Simulation summary

tetragonal GaInAsSb (P4mm, tetragonal) was studied in HSE06, where its density of electronic states g(E) within roughly 0.2 eV on either side of the Fermi level equals 0.323 states/eV per atom and its Fermi-surface average of vF equals 9.001 10⁵ m/s.
orthorhombic TiGeSi (Fdd2, orthorhombic) was studied in r2SCAN+rVV10, where its density of electronic states g(E) within roughly 0.2 eV on either side of the Fermi level equals 0.339 states/eV per atom.
Mo4Cu3Pt (Fmm2) was studied in HSE06, where its density of electronic states g(E) within roughly 0.2 eV on either side of the Fermi level equals 0.502 states/eV per atom.
Within SCAN, orthorhombic Nb2Ta (Cmmm, orthorhombic) is found to have a density of electronic states g(E) within roughly 0.2 eV on either side of the Fermi level of 1.430 states/eV per atom.
Within PBEsol, trigonal Bi2TiZr3As2 (P3m1, trigonal) is found to have a density of electronic states g(E) within roughly 0.2 eV on either side of the Fermi level of 0.305 states/eV per atom, a GH of 58.71 GPa, a Hill-averaged Young's modulus of 149.3 GPa, an elastic tensor component C11 of 157.6 GPa, an elastic tensor component C12 of 75.63 GPa and an elastic tensor component C13 of 86.86 GPa.
Within LDA (VWN), cubic GaFeSi (F-43m, cubic) is found to have a density of electronic states g(E) within roughly 0.2 eV on either side of the Fermi level of 0.775 states/eV per atom and a Fermi-surface average of vF of 4.446 10⁵ m/s.
orthorhombic AgW5 (Cmmm, orthorhombic) was studied in PBEsol, where its density of electronic states g(E) within roughly 0.2 eV on either side of the Fermi level equals 0.897 states/eV per atom, its direction-averaged Drude plasma frequency equals 4.364 eV and its orientation-averaged ρλ product equals 11.26 10⁻¹⁶ Ω m².
Within LDA, tetragonal MnK2I5Br (I4mm, tetragonal) is found to have a density of electronic states g(E) within roughly 0.2 eV on either side of the Fermi level of 0.361 states/eV per atom, a degree of spin polarisation around EF of 26.95 % and a maximum local spin moment of 3.576 μ_B.